| crystal | space group | case | theory | remark | E_f [eV/atom] |
|---|---|---|---|---|---|
| La2MnCuSi4 | Amm2 | - | r2SCAN | doubtful: it includes the strain energy of another functional's geometry | -0.59 |
| BaP3 | P21/c | - | HSE06 | doubtful: it includes the strain energy of another functional's geometry | -0.77 |
| NbPbAs | P4/nmm | - | vdW-DF-C09 | - | 0.24 |
| TlPbBr3 | R-3c | - | LAK | doubtful: it includes the strain energy of another functional's geometry | -1.24 |
| CdZn4Se4Te | R3m | - | PBEsol | - | -0.55 |
| NiFe | R-3m | - | MS-B86bl | doubtful: it includes the strain energy of another functional's geometry | 0.00 |
| TaAg | P4/nmm | - | RPA@PBEsol | doubtful: it includes the strain energy of another functional's geometry | 0.27 |
| Ge2SnC2 | C2/m | - | r2SCAN | - | 0.71 |
| CsIBr | Cm | Cm site ordering, fraction of unlike pairs = 25% | HSE06 | - | -1.30 |
| Zr3Mo13 | Amm2 | - | PBEsol | - | 0.00 |
| Ta2Sn2S7Se | P3m1 | - | r2SCAN+D3(BJ) | - | -0.85 |
| Sr2FeWSe6 | Fm-3m | - | r2SCAN | - | -0.84 |
| C3H9Br2IS | C2/c | - | r2SCAN | - | -0.29 |
| CuInSiTe4 | I-4 | - | PBEsol | - | -0.13 |
| TaWCo4 | P-3m1 | - | AM05 | - | -0.15 |
| Li2MgCdF6 | P4/mmm | - | r2SCAN+D3(BJ) | - | -2.81 |
| Ti4SnC2Se | P-6m2 | - | PET-MAD-S 1.6 (machine-learned potential) | - | -1.03 |
| RbGeO | I4/mmm | - | LDA | doubtful: it includes the strain energy of another functional's geometry | -1.03 |
| TiAlV2Pd12 | I4/mmm | - | r2SCAN-L | doubtful: it includes the strain energy of another functional's geometry | -0.40 |
| BiAlPAs | Cm | - | MACE-MPA-0 (machine-learned potential) | - | -0.12 |
| Al3VO7 | R3m | - | r2SCAN | - | -3.06 |
| BaTi2SnO6 | P4/mmm | - | r2SCAN | - | -2.92 |
| PdAu2 | Cmmm | - | PBEsol | - | -0.09 |
| ZnCdHg4S2Se4 | Cm | - | r2SCAN | - | -0.42 |
| Zr2VMnGe2 | P-4m2 | - | PBEsol | doubtful | -0.67 |
| Sc3Sb2Bi | P63/mmc | - | MACE-MPA-0 (machine-learned potential) | - | -0.86 |
| Ni5RuAl6 | Cmmm | - | PET-OMat-S (machine-learned potential) | - | -0.65 |
| Sc2GaAl3 | R-3m | - | HSE06 | - | -0.56 |
| ZrNb3Co | R3m | - | MS-PBEl | doubtful: it includes the strain energy of another functional's geometry | 0.11 |
| InTlF6 | R-3 | - | RPA@r2SCAN | doubtful: it includes the strain energy of another functional's geometry | -2.25 |
| RhCoNi2Cu2 | Cm | - | HSE06 | doubtful: it includes the strain energy of another functional's geometry | -0.01 |
| Zn2InP2 | I4/mmm | - | LDA | - | 0.02 |